When SrMgGe₂ [Pnma] is calculated with r2SCAN, the mean Bader basin volume (Sr) is 20.4 Å³, the mean Bader basin volume (Mg) is 7.7 Å³ and the mean Bader basin volume (Ge) is 34.0 Å³.

We ran r2SCAN on VMoCr₂ [Fm-3m] and found that its reflectance (450 nm) is 59 %, its reflectance (550 nm) is 61 %, its reflectance (633 nm) is 57 % and its reflectance (650 nm) is 56 %.